DFT results

Task: estimate the r2SCAN+rVV10 result for the (010) surface of Cd(HF)F2·H2O (space group Cmc21).
Answer: IE (semilocal DFT) 8.83 eV and electron affinity χ from a semilocal functional 4.50 eV

Q: What does r²SCAN give for Ti2MoTe2S4 (space group R-3m)?
A: The enthalpy of formation is -1.09 eV atom⁻¹.

Task: estimate the HSE result for vacancy-ordered double perovskite Rb2ZrCl6.
Answer: calculated Eg 4.84 eV

Task: estimate the r2SCAN+rVV10 result for PbZn31Te32 (space group P-43m).
Answer: net magnetization 0.00 Bohr magnetons per atom

Q: What does r2SCAN+rVV10 give for Tl2ThTe3 (space group Fddd)?
A: The modulus of rigidity is 16 GPa and the elastic modulus is 41 GPa.

Task: estimate the r²SCAN result for CuAlTe2 (space group Pna21).
Answer: volumetric mass density 5.24 g cm⁻³, energy above the lowest-energy combination of other phases 8 meV per atom and atomization energy per atom 3.42 eV atom⁻¹
When CuAlTe2 (chalcopyrite, I-42d) is measured, the density is 5.5 g/cm³.

Task: estimate the r²SCAN result for GdY2Sc3O6(O2)3 (space group Cm).
Answer: average volume per atom 11.8 Å^3/atom

Q: What does r2SCAN+rVV10 give for the KSc2AsS2 (10-11) surface (space group P63/mmc) (remark: may be polar)?
A: The γ_surf is 0.88 J/m².

Task: estimate the a learned potential, on slabs that it relaxed and DFT didn't result for Ta3Ru (space group Fm-3m).
Answer: Wulff-averaged surface energy from slabs optimized by a machine learning interatomic potential without DFT relaxation 3.19 J/m², area fraction of the dominant facet family in the Wulff shape (MLIP-relaxed slabs, no DFT relaxation) 63 %, flatness of the equilibrium crystal shape from slabs relaxed with a machine-learning potential rather than DFT 1, Wulff shape elongation (MLIP-relaxed slabs, no DFT relaxation) 1 and sphericity of the equilibrium crystal shape from slabs relaxed with a machine-learning potential rather than DFT 0.96

Task: estimate the r²SCAN result for BaIrGe3 (space group P4/nmm).
Answer: modulus of rigidity 26 GPa and elastic modulus 70 GPa

Task: estimate the G0W0 with spin-orbit coupling result for WTeSe (space group P63mc).
Answer: calculated Eg 1.09 eV

Q: What does r²SCAN give for ZrPtAu2 (space group Pmmn)?
A: The incompressibility is 178 GPa.

Q: What does r²SCAN give for Ag2HgGeSe2S2 (space group Pc) (no spin)?
A: The volumetric mass density is 5.94 g cm⁻³ and the atomization energy per atom is 2.90 eV atom⁻¹.

Task: estimate the r²SCAN result for the SrCa3Lu8O16 (20-1) surface (space group Pm) (remark: may be polar).
Answer: γ_surf 1.35 J/m²

Q: What does r2SCAN+rVV10 give for PbCdTeO6 (space group P312)?
A: The modulus of rigidity is 44 GPa and the elastic modulus is 118 GPa.

Task: estimate the r²SCAN result for Rh2Ir2Cu (space group R-3m).
Answer: volumetric mass density 16.00 g cm⁻³, energy above the lowest-energy combination of other phases 51 meV per atom, atomization energy per atom 5.78 eV atom⁻¹ and DOS at the Fermi level 1.03 per eV per atom

Q: What does r²SCAN give for CsLa4Ta5W3O28 (space group P1)?
A: The enthalpy of formation is -2.99 eV atom⁻¹.

Q: What does a learned potential (on structures that it relaxed and DFT didn't) give for PbNi3O4 (space group P4/nmm) (ion: O, by: vacancy, directions: 1)?
A: The activation energy for oxygen migration by the vacancy mechanism along the most favourable path, from a machine-learned interatomic potential is 0.30 eV.

Q: What does HSE give for MgAl2GeP4 (space group Pmn21)?
A: The calculated Eg is 2.05 eV.

Task: estimate the r2SCAN+rVV10 result for GaHfSe3 (space group C2/m).
Answer: surface selenium vacancy formation energy 2.77 eV

Task: estimate the the study of adsorption in HSE06+D4 (starting from r2SCAN's structures) result for the PtIn (100) surface (space group C2/m).
Answer: energy change on hydrogen adsorption using the HSE06 hybrid functional with Grimme's D4 dispersion -0.64 eV, energy change on sulfur adsorption using the HSE06 hybrid functional with Grimme's D4 dispersion -0.86 eV and HSE06+D4 adsorption energy difference (H minus S) 0.22 eV

Task: estimate the r²SCAN result for CdOsO4 (space group Cmmm).
Answer: average volume per atom 12.4 Å^3/atom

Task: estimate the r²SCAN result for USiSe (space group I4/mmm).
Answer: modulus of rigidity 57 GPa and elastic modulus 139 GPa

Task: estimate the HSE result for Sr2TiVO6 (space group I4/mmm).
Answer: maximum magnetic moment on an individual atom 0.75 μ_B, saturation magnetisation μ_0M_s 0.00 T and magnetic energy difference ΔE = E_other − EFM (lowest-energy other order) -15 meV per magnetic atom

Task: estimate the r2SCAN+U result for the Cu2Ni4(TeO6)(TeO3)2 (001) surface (space group P-1).
Answer: adsorption energy E_ads of H2O on a surface metal or metalloid cation -0.93 eV, adsorption energy E_ads of NH3 on a surface metal or metalloid cation -1.35 eV and E_ads(H2O) − E_ads(NH3) on a metal or metalloid ion 0.42 eV

Q: What does r2SCAN+rVV10 give for Bi6Mo2O15 (space group P1)?
A: The enthalpy of formation is -1.64 eV atom⁻¹.

Task: estimate the a fit to the RPA's screening (on r2SCAN's bands) result for Ga5V4O16(PO4)·H2O (space group P1).
Answer: screening parameter 1.22 Å⁻¹

Q: What does a learned potential, on slabs that it relaxed and DFT didn't give for NaBaBi (space group P-62m) (face: (0 0 1))?
A: The Wulff-averaged surface energy from slabs optimized by a machine learning interatomic potential without DFT relaxation is 0.57 J/m², the area fraction of the dominant facet family in the Wulff shape (MLIP-relaxed slabs, no DFT relaxation) is 31 %, the flatness of the equilibrium crystal shape from slabs relaxed with a machine-learning potential rather than DFT is 1.08, the Wulff shape elongation (MLIP-relaxed slabs, no DFT relaxation) is 1, the sphericity of the equilibrium crystal shape from slabs relaxed with a machine-learning potential rather than DFT is 0.97 and the proportion of the equilibrium habit covered by {001} faces, based on MLP-relaxed slabs without DFT re-relaxation is 0.00 %.

Task: estimate the r²SCAN result for Cu15Sb4SiTe20 (space group I-4).
Answer: average volume per atom 27.4 Å^3/atom

Q: What does r2SCAN+rVV10 give for Cs2PdO2 (space group I4/mmm)?
A: The incompressibility is 28 GPa.

Task: estimate the r2SCANh result for Sc15Hf6Hg4Cd2B36 (space group C2/m).
Answer: calculated Eg 0.00 eV

Q: What does HSE give for Cs4TeO5 (space group I4)?
A: The calculated Eg is 3.48 eV.